Simulation summary

Crystal; Symmetry; Theory; V/N [Å³ per atom]
C₂TaW; C2/m; PET-MAD-S 1.6 (machine-learned potential); 11